| crystal | space group | functional | result |
|---|---|---|---|
| Cu3TiTe4 | P-43m | r2SCAN+rVV10 | DOS at E_F with SOC 0.80 per eV per atom |
| CaIrSn | P-62m | r2SCAN | DOS at E_F with SOC 0.50 per eV per atom |
| Ta4FeZn | P4/mcc | r2SCAN | DOS at E_F with SOC 0.81 per eV per atom; cohesive energy including spin-orbit coupling 6.05 eV atom⁻¹ |
| Pt₇Eu₂ | P6₃/mmc, no. 194 | r2SCAN | DOS at E_F with SOC 1.37 per eV per atom |
| SnIn₂Ba₈ | C2/m, no. 12 | r2SCAN | DOS at E_F with SOC 0.36 per eV per atom |
| IrZrSc₃ | C2/m, no. 12 | r2SCAN | DOS at E_F with SOC 0.91 per eV per atom; cohesive energy including spin-orbit coupling 5.23 eV atom⁻¹ |
| PbTlH₂Cl₈ | P-1, no. 2 | r2SCAN+rVV10 | DOS at E_F with SOC 0.14 per eV per atom |
| CrBeRbTe₃ | Cmcm, no. 63 | r2SCAN+rVV10 | DOS at E_F with SOC 0.14 per eV per atom |
| Co₅Sc₁₂Te | Immm, no. 71 | r2SCAN | DOS at E_F with SOC 0.44 per eV per atom |
| Zn₂PtMg | Pnma, no. 62 | r2SCAN | DOS at E_F with SOC 0.35 per eV per atom; cohesive energy including spin-orbit coupling 2.96 eV atom⁻¹ |
| BiP₅ | P2₁/m, no. 11 | r2SCAN | DOS at E_F with SOC 0.08 per eV per atom |
| PdRh₄Hf₅ | P4/mmm, no. 123 | r2SCAN | DOS at E_F with SOC 0.71 per eV per atom |
| LaHfNi4Al2 | P-6m2 | r2SCAN | DOS at E_F with SOC 0.70 per eV per atom; cohesive energy including spin-orbit coupling 4.95 eV atom⁻¹ |
| EuPd2Sb2 | P4/nmm | r2SCAN | DOS at E_F with SOC 0.77 per eV per atom |
| K2PuOs3O12 | C2 | r2SCAN | DOS at E_F with SOC 0.38 per eV per atom |
| PtCoSbO₆ | P-31c, no. 163 | r2SCAN+U | DOS at E_F with SOC 0.44 per eV per atom |
| Pt2FeGa | P4/mmm | r2SCAN | DOS at E_F with SOC 0.54 per eV per atom |
| TaUN₂ | Pnma, no. 62 | r2SCAN | DOS at E_F with SOC 0.46 per eV per atom |
| TaTi₂Si₂ | P4/mbm, no. 127 | r2SCAN | DOS at E_F with SOC 0.42 per eV per atom; cohesive energy including spin-orbit coupling 6.01 eV atom⁻¹ |
| Bi₆ThCe₂Sr₃ | C2/m, no. 12 | r2SCAN+rVV10 | DOS at E_F with SOC 0.38 per eV per atom |
| Am5Ru2O12 | C2/m | r2SCAN | DOS at E_F with SOC 0.69 per eV per atom |
| Sc₃Th₅ | P4/mmm, no. 123 | r2SCAN | DOS at E_F with SOC 1.27 per eV per atom |
| TlIn2UTe4 | P2/m | r2SCAN+rVV10 | DOS at E_F with SOC 0.59 per eV per atom |
| Ag2InSnTe4 | I-42m | r2SCAN+rVV10 | DOS at E_F with SOC 0.36 per eV per atom |